DFT results

Task: estimate the DFT-PBEsol result for trigonal Sc2LuAl3O9 in P3m1.
Answer: theoretical lowest direct band-gap energy E_dir 2.134 eV

Q: What does MS-PBEl give for orthorhombic PdPtNi4Mn2 in Pmmm (under biaxial strain of +2.25% in the (001) plane)?
A: The magnetic moment per atom is 1.37 Bohr magnetons per atom.

Q: What does MACE-MPA-0 (machine-learned potential) give for monoclinic ordered CoSi0.5Ge0.5 in Cm (+0.8% [001] uniaxial strain)?
A: The E_strained − E_unstrained is 0.583 meV per atom and the σ (uniaxial, tension positive) is 1.855 GPa.

Task: estimate the DFT-PBEsol result for double perovskite Ba2CdWO6 in Fm-3m (at 12 GPa).
Answer: ε_∞ (isotropic average) 4.893, polarization-averaged long-wavelength refractive index 2.212 and double refraction (n_e − n_o) 0.000

Q: What does DFT-r2SCAN give for rhombohedral NiFeF6 in R-3?
A: The theoretical density is 4.089 g/cc, the mean nearest-neighbour (NN) spacing is 1.888 Å, the length of lattice vector a is 4.947 Å, the lattice parameter c is 13.14 Å and the average of the 6 shortest interatomic distances from the Ni site is 1.900 Å.

Q: What does DFT-r2SCAN give for trigonal BaSbAsO6 in P-31m (remark: doubtful: two programs disagree under PBEsol)?
A: The hole effective mass (harmonic mean over directions) is 3.702 mₑ.

Task: estimate the DFT-PBEsol result for AgMnS2 in R3m (on the lattice of AgMnSe2).
Answer: mean nearest-neighbour (NN) spacing 2.500 Å and average distance from the S site to its first coordination shell 2.588 Å

Task: estimate the SevenNet-l3i5 (machine-learned potential) result for TaRu2P2 in P-3m1.
Answer: Voigt–Reuss–Hill shear modulus 47.24 GPa, VRH Young's modulus 132.2 GPa, c11 286.8 GPa, c12 237.4 GPa, c13 156.4 GPa and c33 313.0 GPa